Simulation summary

GGA-PBEsol predicts that a neutral zinc-site vacancy (VZn) (site 2 of 3) in Pt-Ag-Zn compound Pt4AgZn5 (No. 123) (40-atom cell) has a density of states within about 0.4 eV of the Fermi energy of 0.243 states/eV per atom.
BEEF-vdW gives Sn4PbHgSe6 (tin lead mercury selenide) (No. 12) a density of states within about 0.4 eV of the Fermi energy of 0.250 states/eV per atom.